Calculated properties

## β-Si3N4, Ag replacing Si (Ag_Si), charge-state-specific ground-state geometry
DD-r2SCAN results
remark: not checked against measurements
algebraically smallest eigenvalue of Pij, the elastic dipole tensor, in the -3 charge state with EF at the valence-band edge (positive if the crystal expands): 18.5 eV
median eigenvalue of Pij for q = -3 and EF = Ev (positive = lattice expansion): 32.5 eV
P1 in the -3 charge state for EF = Ev (elastic dipole principal values ordered P1 ≥ P2 ≥ P3, positive for dilatation of the crystal): 33.2 eV

## α-quartz SiO2 in P3221, interstitial Ca, in the lowest form on its migration path
DFT (PBEsol) results
remark: not checked against measurements
algebraically smallest eigenvalue of Pij, the elastic dipole tensor, in the +2 charge state with EF at the valence-band edge (positive if the crystal expands): 0.0 eV
median eigenvalue of Pij for q = +2 and EF = Ev (positive = lattice expansion): 0.6 eV
P1 in the +2 charge state for EF = Ev (elastic dipole principal values ordered P1 ≥ P2 ≥ P3, positive for dilatation of the crystal): 6.7 eV

## bixbyite In2O3 in Ia-3, interstitial B, in the lowest form on its migration path
DFT (PBEsol) results
remark: a rival form or path lies close; not checked against measurements
algebraically smallest eigenvalue of Pij, the elastic dipole tensor, in the +3 charge state with EF at the valence-band edge (positive if the crystal expands): 14.3 eV
median eigenvalue of Pij for q = +3 and EF = Ev (positive = lattice expansion): 15.5 eV
P1 in the +3 charge state for EF = Ev (elastic dipole principal values ordered P1 ≥ P2 ≥ P3, positive for dilatation of the crystal): 19.6 eV

## cubic diamond (C), substitutional Ti atom (Ti_C), charge-state-specific ground-state geometry
r2SCAN meta-GGA results
lowest eigenvalue of the elastic dipole tensor in charge state 0 (positive for lattice expansion): 11.5 eV
middle principal value of the elastic dipole tensor Pij at q = 0 (positive = expands the crystal): 42.4 eV
elastic dipole tensor, max. principal value (q = 0, > 0 for expansion): 42.4 eV

## MgO in Fm-3m, B on Mg's site next to F on O's site, in its lowest form at each charge
DD-r2SCAN results
remark: not checked against measurements
lowest eigenvalue of the elastic dipole tensor in charge state 0 (positive for lattice expansion): -1.8 eV
middle principal value of the elastic dipole tensor Pij at q = 0 (positive = expands the crystal): 11.5 eV
elastic dipole tensor, max. principal value (q = 0, > 0 for expansion): 22.4 eV

## HfZrO4 in Pc, monoclinic, vacancy–vacancy defect pair (V_O–V_O), atomically ordered alloy, global-minimum geometry for each charge state q
HSE06 hybrid DFT results
remark: not checked against measurements
algebraically smallest eigenvalue of Pij, the elastic dipole tensor, in the -2 charge state with EF at the valence-band edge (positive if the crystal expands): -10.2 eV
median eigenvalue of Pij for q = -2 and EF = Ev (positive = lattice expansion): 4.7 eV
P1 in the -2 charge state for EF = Ev (elastic dipole principal values ordered P1 ≥ P2 ≥ P3, positive for dilatation of the crystal): 5.7 eV

## diamond cubic Si in Fd-3m, cubic, Si–B defect pair (Si_i–B_Si), charge-state-specific ground-state geometry
DD-r2SCAN results
algebraically smallest eigenvalue of Pij, the elastic dipole tensor, in the -1 charge state with EF at the valence-band edge (positive if the crystal expands): -7.1 eV
median eigenvalue of Pij for q = -1 and EF = Ev (positive = lattice expansion): -6.4 eV
P1 in the -1 charge state for EF = Ev (elastic dipole principal values ordered P1 ≥ P2 ≥ P3, positive for dilatation of the crystal): 15.5 eV

## beta-Ga2O3 in C2/m, monoclinic, Ag replacing Ga (Ag_Ga), charge-state-specific ground-state geometry
r2SCAN meta-GGA results
remark: the supercell may bias an open shell's anisotropy; not checked against measurements
algebraically smallest eigenvalue of Pij, the elastic dipole tensor, in the -1 charge state with EF at the valence-band edge (positive if the crystal expands): 9.8 eV
median eigenvalue of Pij for q = -1 and EF = Ev (positive = lattice expansion): 10.6 eV
P1 in the -1 charge state for EF = Ev (elastic dipole principal values ordered P1 ≥ P2 ≥ P3, positive for dilatation of the crystal): 15.8 eV

## HfO2 in Pca21, Al on Hf's site next to a vacancy of O, in its lowest form at each charge
r2SCAN meta-GGA results
remark: not checked against measurements
algebraically smallest eigenvalue of Pij, the elastic dipole tensor, in the +1 charge state with EF at the valence-band edge (positive if the crystal expands): -7.7 eV
median eigenvalue of Pij for q = +1 and EF = Ev (positive = lattice expansion): -0.4 eV
P1 in the +1 charge state for EF = Ev (elastic dipole principal values ordered P1 ≥ P2 ≥ P3, positive for dilatation of the crystal): 5.8 eV

## wurtzite ZnO, vacancy–vacancy defect pair (V_O–V_O), charge-state-specific ground-state geometry
DD-r2SCAN results
remark: the pair may not be bound; not checked against measurements
lowest eigenvalue of the elastic dipole tensor in charge state 0 (positive for lattice expansion): -16.3 eV
middle principal value of the elastic dipole tensor Pij at q = 0 (positive = expands the crystal): -16.0 eV
elastic dipole tensor, max. principal value (q = 0, > 0 for expansion): -14.1 eV

## alpha-Al2O3, Mg–F defect pair (Mg_Al–F_O), charge-state-specific ground-state geometry
r2SCAN meta-GGA results
remark: the pair may not be bound; not checked against measurements
algebraically smallest eigenvalue of Pij, the elastic dipole tensor, in the -2 charge state with EF at the valence-band edge (positive if the crystal expands): 4.3 eV
median eigenvalue of Pij for q = -2 and EF = Ev (positive = lattice expansion): 24.1 eV
P1 in the -2 charge state for EF = Ev (elastic dipole principal values ordered P1 ≥ P2 ≥ P3, positive for dilatation of the crystal): 27.2 eV

## zincblende GaAs, vacancy–Y defect pair (V_Ga–Y_Ga), in the most stable geometry along its diffusion pathway
DD-r2SCAN results
remark: the same calculation in r2SCAN missed its lab check
algebraically smallest eigenvalue of Pij, the elastic dipole tensor, in the -3 charge state with EF at the valence-band edge (positive if the crystal expands): -4.3 eV
median eigenvalue of Pij for q = -3 and EF = Ev (positive = lattice expansion): 3.8 eV
P1 in the -3 charge state for EF = Ev (elastic dipole principal values ordered P1 ≥ P2 ≥ P3, positive for dilatation of the crystal): 4.8 eV

## wurtzite GaN in P63mc, Fe on Ga's site, in its lowest form at each charge
HSEsol results
remark: not checked against measurements
algebraically smallest eigenvalue of Pij, the elastic dipole tensor, in the -1 charge state with EF at the valence-band edge (positive if the crystal expands): 2.3 eV
median eigenvalue of Pij for q = -1 and EF = Ev (positive = lattice expansion): 3.4 eV
P1 in the -1 charge state for EF = Ev (elastic dipole principal values ordered P1 ≥ P2 ≥ P3, positive for dilatation of the crystal): 5.5 eV

## monoclinic ZrO2 in P21/c, monoclinic, Ge replacing Zr (Ge_Zr), charge-state-specific ground-state geometry
DD-r2SCAN results
remark: not checked against measurements
lowest eigenvalue of the elastic dipole tensor in charge state 0 (positive for lattice expansion): -16.7 eV
middle principal value of the elastic dipole tensor Pij at q = 0 (positive = expands the crystal): -5.1 eV
elastic dipole tensor, max. principal value (q = 0, > 0 for expansion): 1.6 eV

## hexagonal La2O3 in P-3m1, Si on La's site next to a vacancy of O, in its lowest form at each charge
r2SCAN meta-GGA results
remark: not checked against measurements
algebraically smallest eigenvalue of Pij, the elastic dipole tensor, in the +1 charge state with EF at the valence-band edge (positive if the crystal expands): -10.7 eV
median eigenvalue of Pij for q = +1 and EF = Ev (positive = lattice expansion): -9.2 eV
P1 in the +1 charge state for EF = Ev (elastic dipole principal values ordered P1 ≥ P2 ≥ P3, positive for dilatation of the crystal): 4.7 eV

## anatase TiO2 in I41/amd, Fe on Ti's site, in its lowest form at each charge
r2SCAN meta-GGA results
remark: the supercell may bias an open shell's anisotropy; not checked against measurements
algebraically smallest eigenvalue of Pij, the elastic dipole tensor, in the -2 charge state with EF at the valence-band edge (positive if the crystal expands): -0.4 eV
median eigenvalue of Pij for q = -2 and EF = Ev (positive = lattice expansion): 8.3 eV
P1 in the -2 charge state for EF = Ev (elastic dipole principal values ordered P1 ≥ P2 ≥ P3, positive for dilatation of the crystal): 8.3 eV